DFT results

| compound | space group | method | result |
|---|---|---|---|
| Hf3Se5Te | R3 | PET-OMat-S+D3(BJ) (machine-learned potential) | incompressibility 33 GPa |
| PdB₂O₄ | C2/c | PBEsol | formation energy from the elements -1.73 eV per atom |